Computed values

r²SCAN predicts that zinc orthosilicate-IV has a density of 4.59 g/cm³, an energy above competing phases of 45 meV/atom and a cohesive energy of 4.93 eV/atom. When Zn2SiO4 (willemite, R-3) is measured, the density is 4 g/cm³.

r²SCAN gives Ni₆GaTe₂ (I4mm) a density of 8.68 g/cm³, an energy above competing phases of 52 meV/atom, a cohesive energy of 4.12 eV/atom and a states at Fermi level of 0.52 per eV per atom.

r²SCAN gives CrB-type tantalum monoboride a density of 14.18 g/cm³, an energy above competing phases of -69 meV/atom, a cohesive energy of 7.96 eV/atom and a states at Fermi level of 0.20 per eV per atom. When it is measured, the density is 14.2 g/cm³ (orthorhombic, 298 K).

r²SCAN gives Rh₃Si₄ (Pnma) a density of 7.04 g/cm³, an energy above competing phases of -3 meV/atom, a cohesive energy of 5.74 eV/atom and a states at Fermi level of 0.12 per eV per atom. Experiment gives it a density of 7.075 g/cm³ (orthorhombic, X-ray density).

r²SCAN gives V-phase Sc₂AlSi₂ a density of 3.32 g/cm³, an energy above competing phases of -25 meV/atom, a cohesive energy of 4.94 eV/atom and a states at Fermi level of 0.31 per eV per atom.

r²SCAN predicts that δ′-Ti2N (I41/amd) has a density of 4.83 g/cm³, an energy above competing phases of 16 meV/atom, a cohesive energy of 6.16 eV/atom and a states at Fermi level of 0.41 per eV per atom. As measured, Ti2N (P42/mnm) has a density of 4.91 g/cm³ (X-ray density).

r²SCAN predicts that Ba₂Ti₆O₁₁N₂ (Cm) has a density of 4.71 g/cm³, an energy above competing phases of 17 meV/atom and a cohesive energy of 6.56 eV/atom.

r²SCAN predicts that MgTa₂Ni₉ (P4/mmm) has a density of 10.64 g/cm³, an energy above competing phases of 6 meV/atom, a cohesive energy of 5.22 eV/atom and a states at Fermi level of 0.12 per eV per atom.

r²SCAN gives ZnIn₂GeN₄ (I-42m) a density of 6.57 g/cm³, an energy above competing phases of 47 meV/atom and a cohesive energy of 3.83 eV/atom.

r²SCAN predicts that α-Ga4GeO8 (C2/m) has a density of 5.65 g/cm³, an energy above competing phases of 1 meV/atom and a cohesive energy of 4.94 eV/atom.

r²SCAN gives Cr₂Mn₃Ga (P-3m1) (spin-restricted) a density of 8.39 g/cm³, a cohesive energy of 3.02 eV/atom and a states at Fermi level of 0.429 per eV per atom.

r²SCAN predicts that Ag₇Sn (Fm-3m) has a density of 10.09 g/cm³, an energy above competing phases of 12 meV/atom, a cohesive energy of 2.91 eV/atom and a states at Fermi level of 0.21 per eV per atom.